Simulation summary

With r2SCAN+rVV10, we obtain for Na6SeS5 in P31m a total magnetic moment per atom of 0.0 μ_B/atom.

With r²SCAN, we obtain for Pa3SbN4 in R-3m a total magnetic moment per atom of 0.0 μ_B/atom.

With r²SCAN, we obtain for ordered BaHf0.5Ti0.5O3 in Fm-3m a total magnetic moment per atom of 0.0 μ_B/atom.

With r²SCAN, we obtain for V6C5 in P3112 a total magnetic moment per atom of 0.0 μ_B/atom.